First-principles data

BH2 on Rh(211) precovered with C5HF6O2 (hfac) at 1.7 per nm², 1.78 nm² cell, hfac: hexafluoroacetylacetonate / rev-vdW-DF2 (remark: this method missed its lab check on clean surfaces; the layer has a lower arrangement that the search missed; the search may have missed a lower arrangement of the layer) / reaction energy of formation from gaseous BH3 and gaseous H2: -2.49 eV
CHCCCHCCHO on Ir(100) / rev-vdW-DF2 (remark: this method missed its lab check) / formation energy w.r.t. CH4(g) + H2O(g) + H2(g): 5.74 eV
CH2CH2OH adsorbed on Ru(0001) precovered with 3.1 Me-amd per nm², 1.59 nm² cell, Me-amd: N,N'-dimethylacetamidinate / RPBE//rev-vdW-DF2 (remark: the same calculation in rev-vdW-DF2 missed its lab check on clean surfaces) / formation energy w.r.t. CH4(g) + H2O(g) + H2(g): 4.38 eV
an O vacancy near the interface of HfSiO4 on Si(001), 5.6 Å into the amorphous HfSiO4 from interface 1, the upper (001) face of Si against HfSiO4, at a site bonded to 1 Hf + 1 Si, Fermi level at the VBM of Si, against O2 molecules / HISS (remark: one site in one model; not checked against measurements) / E_f (q = +1): 6.13 eV / E_f (q = 0): 6.04 eV
cyclo[C(CH3)(SiH)CHCHCHCH] on Si-terminated ZrSi2(021) (c < a < b) / optB88-vdW//rev-vdW-DF2 (remark: the same calculation in rev-vdW-DF2 missed its lab check) / formation energy w.r.t. CH4(g) + SiH4(g) + H2(g): 5.36 eV
silicon monovacancy near the interface of Al2O3 with the (001) face of silicon, 3.0 Å into the Si from interface 2, the lower (001) face of Si against Al2O3, at a site bonded to 4 Si, Fermi level at the VBM of Si, against Si / HISS (remark: one site in one model; not checked against measurements) / E_f (q = +2): 4.65 eV / E_f (q = -1): 5.62 eV
atomic Si adsorbed on Si-terminated C54-TiSi2(111) precovered with 8.8 Si per nm², cell cross-section 1.82 nm^2 / r2SCAN+rVV10//rev-vdW-DF2 (remark: the same calculation in rev-vdW-DF2 missed its lab check on clean surfaces; the search may have missed a lower arrangement of the layer) / reaction energy of formation from gaseous SiH4 and gaseous H2: -0.09 eV
Ti(N(CH3)2)2Cl adsorbed on Si/Ti-terminated Ti5Si3(0001) / optB88-vdW//rev-vdW-DF2 (remark: the same calculation in rev-vdW-DF2 missed its lab check; the program warned about an electronic state) / ΔE_form, energy zero set by solid Ti and CH4, NH3, HCl and H2 gases: -2.16 eV
PH adsorbed on η2-CuAl(001) terminated by Al and Cu (axes b < c < a) / optB88-vdW//rev-vdW-DF2 (remark: the same calculation in rev-vdW-DF2 missed its lab check) / reaction energy of formation from gaseous PH3 and gaseous H2: -1.10 eV
O_i near the Al2O3/Al0.25Ga0.75N(0001) interface, 5.9 Å into the Al0.25Ga0.75N from interface 1, the Ga face, (0001), of Al0.25Ga0.75N against Al2O3, bonded to 1 Al + 3 Ga at charge +2, bonded to 1 Al + 2 Ga at charge -2, Fermi level at the VBM of Al0.25Ga0.75N, against O2 molecules / r²SCAN (remark: one site in one model; includes a wider rearrangement of the stack; the defect moves or rebonds away from this site; not checked against measurements) / E_f (q = +2): -0.89 eV / E_f (q = +1): 0.19 eV
N on O's site near the interface of amorphous Al2O3 on amorphous InGa3Zn2O8, 0.2 Å into the amorphous InGa3Zn2O8 from interface 1, at a site bonded to 1 Al + 1 Ga + 1 Zn, Fermi level at the VBM of amorphous InGa3Zn2O8, against N2 molecules and O2 molecules / HSE06 (remark: one site in one model; a nearby site is lower; a lower state of another sort isn't counted; includes a wider rearrangement of the stack; not converged with the cell's size; an unsure charge correction; its depth differs with its charge; not checked against measurements) / E_f (q = +5): -3.64 eV
cyclo[CH2CHCHCHCHCH] adsorbed on Pt(111) / optB88-vdW//rev-vdW-DF2 (remark: the same calculation in rev-vdW-DF2 missed its lab check) / reaction energy of formation from gaseous CH4 and gaseous H2: 4.32 eV
near-interfacial germanium vacancy in a SiO2/Si0.75Ge0.25 heterostructure ((110) orientation, Si0.75Ge0.25 strained to match Si), d = 2.9 Å into Si0.75Ge0.25, interface 1, 1 Ge + 3 Si neighbours bonded to the site, EF at VBM of Si0.75Ge0.25, Ge reference / r²SCAN (remark: one site in one model; not checked against measurements) / E_f (q = -1): 3.74 eV / E_f (q = -2): 4.29 eV
elemental silver [Fm-3m, no. 225], neutral Ag vacancy / r²SCAN (remark: not checked against measurements) / energy of formation: 0.84 eV
C_i near the a-HfO2/a-InGaZn4O7 interface, 1.1 Å into the amorphous InGaZn4O7 from interface 2, bonded to 3 O at charge +4, bonded to 1 In + 2 O at charge 0, Fermi level at the VBM of amorphous InGaZn4O7, against graphite / HSE06 (remark: one site in one model; includes a wider rearrangement of the stack; the defect moves or rebonds away from this site; not converged with the cell's size; not checked against measurements) / E_f (q = +1): 1.14 eV / E_f (q = 0): 3.16 eV
H_i near the a-HfO2/a-SiO2 interface, within amorphous HfO2, 0.1 Å off interface 1, attached to 1 O in charge state q = +1, to 1 Si in charge state q = -1, electron chemical potential at the VBM of a-HfO2, H2 molecules as reference / HSE06 (remark: one site in one model; includes a wider rearrangement of the stack; not converged with the cell's size; not checked against measurements) / E_f (q = -1): 4.30 eV